{"compound": "Al2B4N5P", "space_group": "P3m1", "method": "rVV10", "remark": "doubtful: it includes the strain energy of another functional's geometry", "E_f [eV per atom]": -0.38}